r²SCAN+U gives rhombohedral Na2CaVCl6 [R3] a Curie temperature T_C of 0.19 K, a magnetic transition temperature from mean-field theory (MFT) of 0.26 K, a θ_CW of 0.26 K, a width of the magnon spectrum of 0.089 meV, a D_sw of 0.29 meV Å² and an exchange constant A of 0.00 pJ/m. r2SCAN gives tetragonal BaMgCuSn2 [I-4m2] an interband ε_2 averaged over 800–2500 nm of 15.